optB88-vdW//rev-vdW-DF2 gives the elementary step Ir(acac)2* → Ir(CH3C(O)CC(CH3)O)(acac)* + H* over Ir(211) (acac: acetylacetonate) (remark: the same calculation in rev-vdW-DF2 missed its lab check) an activation barrier from the adsorbed reactant of 0.82 eV.